DFT results

- ZrIrCo<sub>4</sub> (F-43m), nickel substituting for cobalt (NiCo), 1 in 16: OFR2 (remark: doubtful: it includes the strain energy of another functional's geometry) energy of substitution -0.06 eV
- La<sub>3</sub>GaO (R-3m), nitrogen substituting for oxygen (NO), 1 in 7: SevenNet-l3i5 (machine-learned potential) energy of substitution 2.79 eV